CrMn2Ni (Fm-3m), (110) surface, 4.0 Å film; r2SCAN meta-GGA; surface energy: 1.54 J/m2
SrSi2-type BaSi2; HSE06 hybrid DFT; theoretical largest spacing between adjacent energy levels near the Fermi level: 0.380 eV; theoretical HOMO-LUMO energy gap ΔEHL: 0.380 eV; vs experiment: BaSi2 (orthorhombic): band gap = 1.3 eV (polycrystal, resistivity vs temperature)
In4AlP3As2 (Imm2); MACE-MPA-0 (machine-learned potential); E_f: -0.29 eV per atom
Cd2SnGeAs4 (100) surface (I-4), t_film = 9.0 Å; HSE06 hybrid DFT; theoretical direct gap Eg,dir: 1.034 eV
BaRh6Ge4 (P-6m2), neutral V_Ge (10-fold site), 33 atoms per supercell; r²SCAN+D3(BJ)-ATM; electronic density of states near the Fermi level (within about 0.4 eV): 0.515 states/eV per atom
CaCuAl (100) surface (I4/mmm), t_film = 4.3 Å; DFT (PBEsol); theoretical VBM–CBM gap: 0.00 eV
MgCd2HgTe4 (11-20) surface (R3m), t_film = 4.6 Å; DFT (PBEsol); theoretical VBM–CBM gap: 1.94 eV
Fe3CoNi12 (P4/mmm); r2SCAN meta-GGA; electronic density of states near the Fermi level (within about 0.4 eV): 0.729 states/eV per atom; electron spin polarization in an energy window around EF: -62.50 %; maximum spin magnetic moment on a single atom: 3.200 μB
Sr2Pd (I4/mcm); r²SCAN+D3(BJ)-ATM; electronic density of states near the Fermi level (within about 0.2 eV): 0.479 states/eV per atom
CuCd2InSe4 (010) surface (Cm), t_film = 10.5 Å; r2SCAN meta-GGA; surface energy: 0.34 J/m2
IrNi7 (Fm-3m), In substituting for Ir, 1 in 4; HSE06 hybrid DFT; electronic density of states near the Fermi level (within about 0.4 eV): 0.291 states/eV per atom; electron spin polarization in an energy window around EF: -35.09 %; maximum spin magnetic moment on a single atom: 1.143 μB
HfSnS4 (C2/c), two-dimensional crystal, 2-layer stack; r²SCAN+D3(BJ) (remark: doubtful); mh* (harmonic average over directions): 0.726 m0